DFT results

According to r2SCAN+rVV10, orthorhombic Ba₃In₂P₄ [Pnnm] (evaluated at temperature T = 600 K) has a median mean free path (MFP) of heat-conducting phonons of 22 nm, a median velocity of the phonons responsible for heat conduction of 2.0 km s⁻¹ and a median τ of heat-carrying phonons of 10 ps.
According to r2SCAN, AuRhS2 [R-3m] has a √⟨u²⟩ per Cartesian component for Au at 298 K of 0.127 Å, a √⟨u²⟩ per Cartesian component for Rh at 298 K of 0.066 Å and a √⟨u²⟩ per Cartesian component for S at 298 K of 0.075 Å.